We ran r2SCAN on HSE06 geometries on Ga on Al's site next to Zn on Al's site in wurtzite AlN (space group P63mc) (charge +1, spin 1, about Cs symmetry, nucleus: Al with 4 N at 1.87 to 1.91 Å, 1.91 Å from the atom with the most spin) and found that its quadrupole coupling constant CQ(²⁷Al) is 3.87 MHz and its integrated spin magnetization in the atom's Voronoi volume is -0.002 electrons.

When a Ti atom (bonded to 4 Cl, and to 4 W of the surface) of intact adsorbed TiCl4 on pristine W(110) (adsorbed at an areal density of 0.88/nm²) is calculated with r2SCAN+rVV10 (remark: at best metastable, as a reacted form is lower), the minimum bond distance r_min(Ti–Cl) is 2.40 Å, the maximum bond distance r_max(Ti–Cl) is 2.41 Å, the shortest Ti–W_surf bond distance is 2.70 Å, the largest Ti(adsorbate)–W(surface) bond distance is 3.02 Å and the vertical offset Δz from the highest non-H atom of the pre-adsorption surface is 2.2 Å.

We ran B2GP-PLYP-D3(BJ)//ωB97X-D3(BJ) on electron-impact ion-pair formation from gas-phase SnCl3(NiPr2) yielding SnCl3⁻ and rearranged NiPr2⁺ (remark: not checked against measurements) and found that its reaction threshold energy from thermochemistry at 0 K is 3.07 eV.

We ran r2SCAN on the recoil ejection of CuH from the surface of initially adsorbate-free Cu(111) slab with H added at an areal density of 1.5 nm⁻² (kick along the outward normal to the group CuH as a whole with ligands that it shared with its neighbours, which has 9 Cu-Cu and 2 H-Cu bonds to the surface and whose Cu lies 0.96 Å below the highest atom, 0.66 nm² cell at 0 K) and found that its mean length of its Cu-Cu bonds to the surface before the kick is 2.53 Å, its mean H–Cu anchoring bond length, pre-kick is 1.73 Å, its intra-group Cu-H bond length in the unkicked structure is 1.74 Å, its net Bader (AIM) charge on the group in the pre-recoil state is -0.20 e, its net atomic charge from Bader analysis of the Cu atom about to be kicked is 0.07 e and its average Bader charge on the bonded Cu neighbours prior to recoil is 0.01 e.

When an ordered monolayer of the thiol C10H5F17S (R-SH → RS* + H*, R = 1H,1H,2H,2H-perfluorodecyl, H* on a surface anion) on alpha-phase Al2O3 with a clean exposed (1-102) plane (molecular coverage 2.74 nm⁻², 2 per periodic cell) is calculated with rev-vdW-DF2 (remark: this kind of calculation missed its lab check), the monolayer thickness (top atom of the uncoated surface to top atom of the molecules, excluding H) is 11.1 Å.

When a substitutional gallium impurity at the zirconium site (Ga_Zr) in baddeleyite (ZrO2) (charge 0, spin 1/2, about C1 symmetry, nucleus: O with 1 Ga at 2.16 Å and 2 Zr at 2.28 to 2.29 Å, with the most spin) is calculated with HSE06 (remark: a lower, rearranged state exists), the isotropic part of the ¹⁷O hyperfine tensor is -48.2 MHz, the uniaxial hyperfine constant b of the oxygen-17 nucleus (A∥ = a + 2b) is -129 MHz, the nuclear quadrupole coupling constant of ¹⁷O is -14.6 MHz, the quadrupole asymmetry parameter is 0.26, the integrated spin magnetization in the atom's Voronoi volume is 0.893 electrons and the s-projected spin magnetization within the atom's PAW sphere is 0.013 electrons.

When octafluorocyclobutane adsorbed on fluorinated bixbyite Y2O3(111), with 3.1 bridging F per nm² (coverage 0.52 per nm², intact) is calculated with rev-vdW-DF2//r2SCAN+rVV10 (remark: not checked against measurements), the E_ads (negative for stable adsorption) is -0.44 eV.

We ran HSE06-D3(BJ)//r2SCAN+rVV10 on the etch step (*C)3CF + HF(g) → (*C)2CF2 + *CH (HF breaking the C-C back bond) on 1 ML F on diamond(111), i.e. one F atom per top-layer C atom (0.88 nm² surface cell) (remark: r2SCAN+rVV10 missed its lab check on barriers) and found that its E(TS) − E(adsorbed reactants) is 10.35 eV, its transition-state energy relative to the separated reactants is 10.28 eV, its reverse barrier is 2.09 eV and its effective activation energy Ea,eff (greatest rise from any state to any later state) is 10.35 eV.

We ran r2SCAN ΔSCF on r2SCAN+rVV10 geometries on an N atom (in a molecule with no bond to the surface; bonded to 2 C and Zr; one of 4 alike) of intact adsorbed Zr(NMe2)4 on (101) surface of α-cristobalite SiO2 with a single-silanol density of 4.9 nm⁻² (adsorbed at an areal density of 0.61/nm²) (remark: not checked against measurements; at best metastable, as a reacted form is lower) and found that its N 1s BE shift vs. N bonded to 2 C and Zr in TDMAZ vapor is 0.68 eV, its nitrogen 1s binding-energy shift due to initial-state effects, relative to N bonded to 2 C and Zr in an isolated TDMAZr molecule is 1.27 eV and its screening part of the nitrogen 1s chemical shift, ref. N bound to 2 C and Zr in gaseous TDMAZ is -0.59 eV.

When one Ne atom in a-Zr2Al2O7 (at one cell's bottleneck, in a ring of 3 Al, 2 Zr and 5 O atoms, centred 1.2 Å from the nearest atom of the undisturbed glass, closest contact Ne to O 2.11 Å) is calculated with rev-vdW-DF2 on r2SCAN+rVV10 geometries (remark: not checked against measurements; a learned potential made the glass; bonds of the glass change; counted from a lower form of the glass), the permeation barrier (highest point on the lowest-barrier path through the glass, relative to the free gas) is 3.10 eV and the diffusion barrier (highest point on the lowest-barrier path through the glass, relative to the lowest-energy site) is 2.68 eV.

When gallium-site technetium in monoclinic gallium oxide (charge +1, spin 3/2, on the Ga site with 6 O at a mean 2.00 Å, about Cs symmetry, nucleus: Ga with 4 O at 1.82 to 1.86 Å, 3.38 Å from the atom with the most spin, mean of 2 alike, the lower in isotropic coupling's size of 2 such) is calculated with r2SCAN on HSE06 geometries, the e²qQ/h for ⁶⁹Ga is -20.2 MHz and the integrated spin magnetization in the atom's Voronoi volume is 0.005 electrons.

When the recoil ejection of H from the surface of β-Si3N4(0001) with 6.0 F and 6.0 NH per nm² (kick 25° from the outward normal at a random open azimuth to the H atom, which has 1 H-N bond to the surface and lies 0.45 Å below the highest atom, 1.50 nm² cell at 0 K) is calculated with r2SCAN molecular dynamics (remark: not checked against measurements), the threshold recoil energy is 5.69 eV and the threshold recoil energy divided by the unrelaxed removal energy is 1.13.